Compound	Symmetry	Case	Theory	Result
Na2Ge2Se5	Cmcm	-2.4% uniaxial strain along [010], other dimensions held	DFT (PBEsol)	mean nearest-neighbor separation 2.483 Å; minimum first-shell distance around Se 2.302 Å; distance from Se to its farthest first-shell neighbor 2.394 Å
MgCdPb₂O₄	I4mm, no. 107	+1.6% (001) biaxial strain, out-of-plane dimension fixed	r²SCAN+rVV10	mean nearest-neighbor separation 2.194 Å; minimum first-shell distance around Pb 2.347 Å; distance from Pb to its farthest first-shell neighbor 2.361 Å
Ti₅C₂N₃	R-3m, no. 166	in the Zr₅C₂N₃ lattice	DFT (PBE)	mean nearest-neighbor separation 2.294 Å; mean distance d_avg of the 6 nearest atoms from the Ti site 2.322 Å
PtPdNi2Ge4	Pm	-2.25% uniaxial strain along [010], other dimensions held	DFT (PBEsol)	mean nearest-neighbor separation 2.375 Å; minimum first-shell distance around Pt 2.483 Å; distance from Pt to its farthest first-shell neighbor 2.905 Å
Co3NiSi8	I4/mmm	+2% biaxial strain in the (001) plane, other dimensions held	DFT (PBE)	mean nearest-neighbor separation 2.355 Å; minimum first-shell distance around Co 2.352 Å; distance from Co to its farthest first-shell neighbor 2.354 Å
GeSSe	-	sheet	DFT-LDA	mean nearest-neighbor separation 2.426 Å; z_max − z_min of the atomic positions 3.034 Å; length of lattice vector a 3.467 Å; lattice parameter b 5.966 Å; mean distance d_avg of the 6 nearest atoms from the Ge site 2.464 Å
PbSi₅C₅Sn	Cm, no. 8	in the GeSi₅C₅Sn lattice	DFT (PBEsol)	mean nearest-neighbor separation 1.959 Å; mean distance d_avg of the 4 nearest atoms from the Pb site 2.453 Å
TiWO₅	I4mm, no. 107	in the ZrWO₅ lattice	DFT (PBE)	mean nearest-neighbor separation 1.912 Å; mean distance d_avg of the 5 nearest atoms from the Ti site 1.992 Å
GaAlSb2	R3m	+1.5% biaxial strain in the (0001) plane, other dimensions held	DFT (PBE)	mean nearest-neighbor separation 2.712 Å; minimum first-shell distance around Ga 2.710 Å; distance from Ga to its farthest first-shell neighbor 2.726 Å
ZrSnTe₄	-	sheet	DFT (PBE)	mean nearest-neighbor separation 2.927 Å; z_max − z_min of the atomic positions 3.581 Å; length of lattice vector a 3.990 Å; lattice parameter b 7.269 Å; mean distance d_avg of the 3 nearest atoms from the Te site 2.961 Å
AlIn3N2As2	Pm	-2.25% uniaxial strain along [100], other dimensions held	DFT (PBEsol)	mean nearest-neighbor separation 2.171 Å; minimum first-shell distance around Al 1.869 Å; distance from Al to its farthest first-shell neighbor 2.009 Å
TaMo	Cmmm, no. 65	shear strain of +2.4% between the [100] and [010] directions	DFT (PBE)	mean nearest-neighbor separation 2.765 Å; minimum first-shell distance around Ta 2.765 Å; distance from Ta to its farthest first-shell neighbor 2.870 Å
ordered Sc₀.₆Al₀.₄N	Immm, no. 71	shear strain of +1.5% between the [100] and [001] directions	DFT (PBEsol)	mean nearest-neighbor separation 2.090 Å; minimum first-shell distance around Sc 2.163 Å; distance from Sc to its farthest first-shell neighbor 2.229 Å
HfWO5	Pc	+4.5% shear strain between [010] and [100]	DFT (PBE)	mean nearest-neighbor separation 1.890 Å; minimum first-shell distance around W 1.789 Å; distance from W to its farthest first-shell neighbor 2.111 Å
Ga2AlSb3	P3m1	+1.6% biaxial strain in the (0001) plane, other dimensions held	DFT (PBE)	mean nearest-neighbor separation 2.716 Å; minimum first-shell distance around Sb 2.712 Å; distance from Sb to its farthest first-shell neighbor 2.723 Å
CrTiZrN₃	Imm2, no. 44	+2% (001) biaxial strain, out-of-plane dimension fixed	DFT (PBE)	mean nearest-neighbor separation 2.137 Å; minimum first-shell distance around Cr 2.101 Å; distance from Cr to its farthest first-shell neighbor 2.242 Å
In₂AlP₂Sb	Imm2, no. 44	[001] axis strained by +2%, remaining dimensions unchanged	r2SCAN meta-GGA	mean nearest-neighbor separation 2.552 Å; minimum first-shell distance around Al 2.455 Å; distance from Al to its farthest first-shell neighbor 2.652 Å
PdNiGeSi	Pm	+5.4% shear strain between [100] and [010]	DFT-LDA	mean nearest-neighbor separation 2.327 Å; minimum first-shell distance around Ge 2.334 Å; distance from Ge to its farthest first-shell neighbor 2.840 Å
Ba₃HfZr₂O₉	Cmmm, no. 65	shear strain of +3.6% between the [100] and [001] directions	DFT (PBEsol)	mean nearest-neighbor separation 2.252 Å; minimum first-shell distance around Hf 2.080 Å; distance from Hf to its farthest first-shell neighbor 2.089 Å
CoCrSi2	P21	+2.25% shear strain between [001] and [010]	DFT (PBE)	mean nearest-neighbor separation 2.306 Å; minimum first-shell distance around Co 2.261 Å; distance from Co to its farthest first-shell neighbor 2.898 Å
Cu₂InScO₄	P-3m1, no. 164	in the Cu₂InAlO₄ lattice	DFT (PBE)	mean nearest-neighbor separation 1.885 Å; mean distance d_avg of the 6 nearest atoms from the Sc site 2.075 Å
LiAg	Pm-3m, no. 221	in the MgAg lattice	DFT (PBE)	mean nearest-neighbor separation 2.887 Å; mean distance d_avg of the 8 nearest atoms from the Li site 2.887 Å
SnPbSi₆	R3m, no. 160	-1.5% (0001) biaxial strain, out-of-plane dimension fixed	DFT (PBE)	mean nearest-neighbor separation 2.436 Å; minimum first-shell distance around Pb 2.595 Å; distance from Pb to its farthest first-shell neighbor 2.746 Å
NaVOH₃	P-1, no. 2	in the NaNbOH₃ lattice	DFT (PBE)	mean nearest-neighbor separation 1.887 Å; mean distance d_avg of the 6 nearest atoms from the V site 1.820 Å